crystal  case  method  remark  ⁶⁷Zn NMR quadrupolar coupling parameter C_Q [MHz]  quadrupolar asymmetry
InGaZnO₄ (amorphous)  Zn atom (bonded to 4 O; 2.22 Å from the defect) at interstitial H (charge -1; as a hydroxyl; nearest metals Zn at 2.2 Å, Zn at 2.3 Å, Ga at 2.4 Å, In at 2.7 Å and In at 3.0 Å)  r2SCAN  such values missed their lab check; a learned potential made the glass; it may ionize in a larger cell; metals trap two of the electrons, and in HSE06 such forms are almost never as stable as charge +1; includes a lasting rearrangement of the glass  18.8  0.52